Computed values

Zn2CaAsSb(11-20) in P3m1 (slab thickness = 6.4 Å) was studied in DFT (PBEsol), where its ionization energy equals 4.14 eV.
Within DFT (PBE), Al3YN4(100) in C2/m (slab thickness = 9.9 Å) is found to have an ionization energy of 3.84 eV.
The (100) surface of PbSnSe2 in P4/nmm (6.5 Å film) was studied in PBE0@PBE, where its ionization energy equals 5.09 eV.
Within revPBE+D3, a sheet of CdMgCl4 is found to have an ionization energy of 8.05 eV.
Within DFT (PBE), CaFCl(11-20) in P6_3/mmc (slab thickness = 7.8 Å) is found to have an ionization energy of 7.06 eV.
Within DFT (LDA), the (111) surface of Cs2TeI6 in Fm-3m (6.7 Å film) is found to have an ionization energy of 6.00 eV.
A two-dimensional (2D) nanosheet of Sb4Se3Te3 in Cm (1L) was studied in DFT (LDA) (remark: doubtful), where its ionization energy equals 5.42 eV.
Within DFT (PBE), SiO2(010) in Pna2_1 (slab thickness = 10.7 Å) is found to have an ionization energy of 8.05 eV. In experiments on SiO2 (amorphous), the ionisation energy is 9.4 eV.
Within DFT (PBEsol), the (11-20) surface of Pb5SeTe4 in R-3m (9.0 Å film) is found to have an ionization energy of 4.76 eV.
Within hybrid DFT (HSE06), Sc2MgGeO6(010) in P2_1/c (slab thickness = 8.0 Å) is found to have an ionization energy of 7.34 eV.
Within DFT (PBE), the (10-10) surface of Cs3RbBr2I2 in R-3m (7.4 Å film) is found to have an ionization energy of 4.52 eV.
A two-dimensional (2D) nanosheet of 1T-SnSe2 in P-3m1 (3-layer) was studied in HSEsol, where its ionization energy equals 6.48 eV.
A two-dimensional (2D) nanosheet of Sn3PbO4 in Amm2 (2-layer) was studied in DFT (LDA) (remark: doubtful), where its ionization energy equals 4.12 eV.
Within DFT (PBEsol), chalcopyrite GaCuSe2(110) in I-42d (slab thickness = 9.8 Å) is found to have an ionization energy of 5.17 eV.
The (100) surface of tetragonal ZrOS in P4/nmm (9.0 Å film) was studied in DFT (LDA), where its ionization energy equals 6.31 eV.
Within hybrid DFT (HSE06), a neutral bismuth antisite on the tellurium site (Bi_Te) (6-fold site) in a sheet of Bi2Te3 (35 atoms/cell) is found to have an ionization energy of 5.58 eV.